DFT results

| crystal | space group | case | method | remark | result |
|---|---|---|---|---|---|
| tetragonal YAu$_2$Al$_4$Si | P4/nmm | In substitutional on Au (5-fold site), substitution level 1/8 | HSE12 | - | density of states within about 0.4 eV of the Fermi level 0.152 states/eV per atom |
| orthorhombic Hf$_2$Ta$_4$SiGe$_3$ | Amm2 | - | r²SCAN | - | transverse speed of sound in a polycrystal 2.968 km/s; elastic Debye temperature 382.3 K |
| orthorhombic Si$_{13}$C | Imm2 | neutral C-on-Si antisite defect (site 3 of 7), simulation box of 28 atoms | r²SCAN | - | largest shift of a host atom 0.337 Å |
| Zr2Ta2AlC3 | P3m1 | neutral Ta-on-Zr antisite (site 2 of 4), 48-atom cell, from the pure elements | OFR2 | doubtful: it includes the strain energy of another functional's geometry | formation energy 0.3 eV |